| compound | space group | system | functional | remark | result |
|---|---|---|---|---|---|
| silica | P3_121, No. 152 | α-quartz structure, (10-11)[-12-10] shear, all other stress components relaxed | DFT-r2SCAN | the indices depend on the axes' setting, which may be turned 180° about c from the usual one | relative change in shear-plane spacing at 21% shear strain -1.7 %; relative change in shear-plane spacing at 24.5% shear strain -1.8 %; relative change in shear-plane spacing at 28% shear strain -1.7 %; relative change in shear-plane spacing at 31.5% shear strain -1.5 %; relative change in shear-plane spacing at 33.2% shear strain -1.2 %; relative change in shear-plane spacing at 35% shear strain -1.0 % |
| tungsten disilicide | I4/mmm, No. 139 | C11b, shear along [1-11] on (110) superimposed on a constant 4 GPa hydrostatic pressure, remaining stresses relaxed, stress and strain zeroed at the hydrostatic state | DFT-r2SCAN | - | relative change in shear-plane spacing at 21% shear strain 3.0 %; relative change in shear-plane spacing at 24.5% shear strain 3.8 %; relative change in shear-plane spacing at 28% shear strain 4.7 % |
| nickel monoaluminide | Pm-3m, No. 221 | under (110)[001] shear, all other stress components relaxed | DFT-r2SCAN | - | relative change in shear-plane spacing at 1.4% shear strain 0.0 %; relative change in shear-plane spacing at 3.5% shear strain 0.2 %; relative change in shear-plane spacing at 7% shear strain 0.9 %; relative change in shear-plane spacing at 10.5% shear strain 1.9 %; relative change in shear-plane spacing at 14% shear strain 3.2 %; relative change in shear-plane spacing at 17.5% shear strain 4.7 % |
| Al | Fm-3m | in biaxial tension in (100), equal strains in the plane, free along its normal | DFT-r2SCAN | - | ε⊥ at biaxial strain ε∥ = 0.8% -0.7 %; ε⊥ at biaxial strain ε∥ = 2% -1.8 %; ε⊥ at biaxial strain ε∥ = 4% -3.6 %; ε⊥ at biaxial strain ε∥ = 6% -5.5 %; ε⊥ at biaxial strain ε∥ = 8% -7.4 %; ε⊥ at biaxial strain ε∥ = 9% -8.7 % |
| molybdenum disilicide | I4/mmm, No. 139 | C11b, (100) biaxial tension, in-plane ε1 = ε2, out-of-plane σ3 = 0 | DFT-r2SCAN | - | ε⊥ at biaxial strain ε∥ = 0.8% -0.4 %; ε⊥ at biaxial strain ε∥ = 2% -0.9 %; ε⊥ at biaxial strain ε∥ = 4% -1.8 %; ε⊥ at biaxial strain ε∥ = 6% -2.6 %; ε⊥ at biaxial strain ε∥ = 8% -3.4 % |
| gallium nitride | P6_3mc, No. 186 | ordered alloy with Sc on 1 of 2 Ga sites, wurtzite, charge-neutral GaScN2 cell, space group P3m1, Sc occupying entire (0001) planes, (10-10)[-12-10] shear with all other stress components relaxed | DFT-r2SCAN | - | relative change in shear-plane spacing at 1.4% shear strain 0.0 %; relative change in shear-plane spacing at 3.5% shear strain 0.2 %; relative change in shear-plane spacing at 7% shear strain 0.6 %; relative change in shear-plane spacing at 10.5% shear strain 1.3 %; relative change in shear-plane spacing at 14% shear strain 2.2 %; relative change in shear-plane spacing at 17.5% shear strain 3.1 % |
| gallium oxide | C2/m, No. 12 | monoclinic β-gallia structure, b < c < a, β = 104°, isotropic in-plane tensile strain in (100), stress-free along the normal | DFT-r2SCAN | past the first instability in r2SCAN | ε⊥ at biaxial strain ε∥ = 8% -8.5 %; ε⊥ at biaxial strain ε∥ = 8.6% -8.7 %; ε⊥ at biaxial strain ε∥ = 9% -8.8 %; ε⊥ at biaxial strain ε∥ = 9.2% -8.9 %; ε⊥ at biaxial strain ε∥ = 9.5% -8.9 %; ε⊥ at biaxial strain ε∥ = 10% -8.8 % |
| ZrB2 | P6/mmm | AlB2-type structure, in shear on (0001) along [1-100], other stresses relaxed | DFT-r2SCAN | - | relative change in shear-plane spacing at 21% shear strain 5.6 % |
| silicon | Fd-3m, No. 227 | ordered alloy with As on 1 of 16 Si sites, cell formula Si15As, SG F-43m, charge 0, shear plane (111), shear direction [11-2], other σij = 0 | DFT-r2SCAN | - | relative change in shear-plane spacing at 21% shear strain 0.6 %; relative change in shear-plane spacing at 24.5% shear strain 0.5 %; relative change in shear-plane spacing at 28% shear strain 0.2 %; relative change in shear-plane spacing at 31.5% shear strain -0.1 %; relative change in shear-plane spacing at 35% shear strain -0.5 %; relative change in shear-plane spacing at 36.7% shear strain -0.7 % |
| magnesium oxide | Fm-3m, No. 225 | under (111)[-1-12] shear, all other stress components relaxed | DFT-r2SCAN | - | relative change in shear-plane spacing at 1.4% shear strain 0.0 %; relative change in shear-plane spacing at 3.5% shear strain 0.1 %; relative change in shear-plane spacing at 7% shear strain 0.4 %; relative change in shear-plane spacing at 10.5% shear strain 0.9 %; relative change in shear-plane spacing at 14% shear strain 1.6 % |
| nickel monosilicide | Pnma, No. 62 | MnP-type cell with c > a > b, [100] shear loading on (010), otherwise stress-free | DFT-r2SCAN | - | relative change in shear-plane spacing at 1.4% shear strain 0.1 %; relative change in shear-plane spacing at 3.5% shear strain 0.3 %; relative change in shear-plane spacing at 7% shear strain 1.2 %; relative change in shear-plane spacing at 10.5% shear strain 2.4 %; relative change in shear-plane spacing at 14% shear strain 4.1 %; relative change in shear-plane spacing at 15.2% shear strain 4.9 % |
| lithium tantalate | R3c, No. 161 | structure type LiNbO3, shear plane (01-12), shear direction [0-111], other σij = 0 | DFT-r2SCAN | - | relative change in shear-plane spacing at 19.2% shear strain 4.8 %; relative change in shear-plane spacing at 21% shear strain 10.8 % |